First-principles data

Q: What does r2SCAN+rVV10 give for the barium samarium sulfide BaSm2S4 (Pnma) (600 K)?
A: The heat-carrier mean free path (median) is 15 nm, the median group velocity of heat-carrying phonons is 2.2 km s⁻¹ and the median τ of heat-carrying phonons is 6.9 ps.